DFT results

r2SCAN meta-GGA run on RbKBrI in P4/mmm, (110) surface, 3.5 Å film finished: surface energy = 0.1 J/m2
DFT (PBEsol) run on Y4Sc3 in I4/mmm, (110) slab, 12.1 Å film finished: surface energy = 1.1 J/m2
PET-OMat-S (machine-learned potential) run on Zr3NbN3 in Cmcm, (001) surface, 4.6 Å film finished: surface energy = 1.4 J/m2
DFT-LDA run on AlN in P4_2/mnm, (110) slab, 16.8 Å film (remark: doubtful: it includes the strain energy of another functional's geometry) finished: surface energy = 2.6 J/m2
PET-MAD-S 1.6 (machine-learned potential) run on CdHg4Te5 in Imm2, (100) surface, 4.6 Å film finished: surface energy = 0.2 J/m2
DFT (PBEsol) run on IrPd3As8 in R-3, (0001) slab, 10.4 Å film finished: surface energy = 1.3 J/m2
r2SCAN meta-GGA run on Li3AlGa2O6 in Cm, (010) surface, 4.6 Å film finished: surface energy = 1.0 J/m2
HISS run on FePtCu in Imm2, (110) slab, 8.6 Å film (remark: doubtful: it includes the strain energy of another functional's geometry) finished: surface energy = 1.5 J/m2
HISS run on Hf5Fe4Cu in P4/mmm, (110) slab, 8.7 Å film (remark: doubtful: it includes the strain energy of another functional's geometry) finished: surface energy = 1.5 J/m2
r2SCAN meta-GGA run on VAl5 in P6_322, (10-10) slab, 4.2 Å film finished: surface energy = 1.6 J/m2
r2SCAN meta-GGA run on Sc4Ru2PdGa in R-3m, (11-20) slab, 9.1 Å film finished: surface energy = 1.6 J/m2
HSE06 hybrid DFT run on Ca2AgCu2 in C2/c, (010) surface, 8.4 Å film (remark: doubtful: it includes the strain energy of another functional's geometry) finished: surface energy = 0.8 J/m2